crystal; space group; method; result
tetragonal Cu1 Ta1 Ti2; P4/mmm, no. 123; r²SCAN; "d_NN(Ti–Cu) 2.69 angstrom; shortest Ta–Ta bond length 2.89 angstrom"
trigonal Rh3 Sn1 Zn2; P-3m1, no. 164; r²SCAN; "d_NN(Rh–Zn) 2.58 angstrom; d_NN(Rh–Sn) 2.65 angstrom"
rhombohedral Ba1 Ga1 Mg1 Zn1; R3m, no. 160; r²SCAN; "d_NN(Mg–Zn) 2.72 angstrom; d_NN(Mg–Ga) 2.74 angstrom; d_NN(Ba–Zn) 3.52 angstrom"
trigonal Ca1 Pd1 Pt2 Si2; P-3m1, no. 164; r²SCAN; "d_NN(Pt–Si) 2.40 angstrom; d_NN(Pd–Si) 2.72 angstrom; d_NN(Ca–Pt) 3.21 angstrom"